DFT results

crystal & symmetry & system & method & remark & result \\
\hline
tetragonal copper dialuminide & No. 140 & C16 structure, in tension along [110], other stresses relaxed & DFT-r2SCAN & the structure may change to another form before the highest stress; past the first instability in r2SCAN & elastic strain energy per atom under a tensile strain of 15% 112.9 meV per atom; elastic strain energy per atom under a tensile strain of 17.5% 140.7 meV per atom; elastic strain energy per atom under a tensile strain of 20% 168.2 meV per atom; elastic strain energy per atom under a tensile strain of 22.5% 196.7 meV per atom; elastic strain energy per atom under a tensile strain of 25% 226.2 meV per atom; elastic strain energy per atom under a tensile strain of 26.2% 240.9 meV per atom \\
Ru-site Ta in amorphous Ru$_{50}$Ti$_{50}$ & - & mean over sites & DFT-r2SCAN & not checked against measurements; a learned potential made the glass & substitution energy with bulk Ta and bulk Ru as reference states 0.73 eV \\
ZrCp(NMe2)3 adsorbed on Si0.5Ge0.5(100), with OH on each dimer's Si and H on its Ge, on alternate sides of the row & - & coverage 0.82 per nm², intact & r2SCAN+rVV10 & one random arrangement of the alloy; at best metastable, as a reacted form is lower in r2SCAN+rVV10 & Bader net charge on the adsorbed molecule or its fragments -0.03 e; E$_{vac}$(after adsorption) − E$_{vac}$(before adsorption) -0.63 eV \\
InGaZnO$_4$ (amorphous, quench rate = 3 K/ps) & - & O atom (bonded to 2 In, 1 Ga and 1 Zn; 3.07 Å from the defect) at an O vacancy with one H 2.1 Å away (charge -1; as H on metal; the missing O was bonded to 2 In, 1 Ga and 1 Zn; the metals nearest to the vacant site are In at 1.3 Å, In at 2.1 Å, Ga at 2.3 Å, Zn at 2.7 Å and Ga at 3.4 Å) & LAK on r2SCAN geometries & such values missed their lab check; a learned potential made the glass; metals trap two of the electrons, and in HSE06 such forms are almost never as stable as charge +1 & C_Q(¹⁷O) -2.83 MHz \\